Computed values

At the r2SCAN level, Ra2AcTaO6 [I4/m] shows a magnetic moment of 0.00 μ_B/atom. At the r2SCAN level, O₈RbSbV₂ [No. 12] (spin-restricted) shows a ρ_calc of 3.61 g/cm³ and a crystal binding energy relative to isolated atoms of 5.21 eV/atom.